Calculated properties

Ir4Ni3Ga [I4/mmm]; PBEsol+DMFT; largest local d moment surviving at long times in the paramagnet 0.143 μB; maximum equal-time d-shell moment 1.072 μB; quasiparticle mass enhancement factor m*/m_b 1.191
Zr2FeIn3 [P63/mmc]; DFT (PBEsol) (remark: not the ground state); near-Fermi-level density of states (DOS, window half-width ≈ 0.4 eV) 1.042 states/eV per atom; spin polarization P close to the Fermi level -15.68 %; Voigt–Reuss–Hill shear modulus 60.31 GPa; Hill-averaged Young's modulus 152.1 GPa; single-crystal elastic constant C11 180.8 GPa; single-crystal elastic constant C12 69.32 GPa
In2Ga2Al3As7 [R3m]; PET-MAD-S 1.6 (machine-learned potential); Voigt–Reuss–Hill shear modulus 34.97 GPa; Hill-averaged Young's modulus 88.42 GPa; single-crystal elastic constant C11 114.0 GPa; single-crystal elastic constant C12 39.04 GPa; single-crystal elastic constant C13 31.78 GPa; single-crystal elastic constant C33 129.3 GPa
HfTi4N5 [Immm], +0.5% uniaxial strain along [010]; r2SCAN meta-GGA; a-axis lattice constant 3.043 Å; length of lattice vector b 4.330 Å; unit cell dimension c 15.21 Å; calculated density 7.293 g/cm³; average nearest-neighbour interatomic distance 2.129 Å; d_min(Ti–first shell) 2.109 Å